Simulation summary

amorphous SiO2 surface with an OH density of 4.1 nm⁻², WCl5 adsorbed, 1.45 nm² cell
functional: r2SCAN+rVV10
remark: one patch of a glass that a learned potential made; the slab has a lower form
dipole moment change per cell upon adsorption (positive end outward = positive): -0.20 e Å
ZPVE contribution to the adsorption energy: 0.01 eV
harmonic entropy change of adsorption, ΔS_ads(250 °C, 1 bar): -195 J/(mol K)

OH-terminated amorphous InGaZnO4 (6.9 OH nm⁻²), reaction O-H* + SiHCl3 → O-SiHCl2* + HCl (first ligand exchange), 1.16 nm² cell
functional: HSE06-D3(BJ)//r2SCAN+rVV10
remark: not checked against measurements; includes a rearrangement of the surface; one patch of a glass that a learned potential made; other bonds change too
E_ads before reaction (negative = bound): -1.35 eV

polar orthorhombic ZrO2 (space group 29) with cation-site Ba at 3.12% and compensating O vacancies on 1.56% of the O sublattice, (001) film at -2% biaxial strain, one quasi-random Zr31BaO63 cell, uniform polarization reversal through the tetragonal structure
functional: r2SCAN+rVV10
remark: not checked against measurements; the reversed state isn't stable
energy barrier to the tetragonal phase: 43.1 meV per formula unit

substitutional Ti on one Al site 2.8 Å below the Al-terminated RuAl(100) surface
functional: rev-vdW-DF2
height of the titanium atom over the uppermost atoms of the pristine surface: -2.86 angstrom
displacement Δr of Ti from its nominal lattice site: 0.04 angstrom
distance from the titanium atom to its nearest ruthenium neighbor: 2.58 angstrom
distance from the titanium atom to its nearest aluminum neighbor: 2.88 angstrom
net Bader charge of Ti: 1.33 e
maximum relaxation distance of any host atom: 0.04 angstrom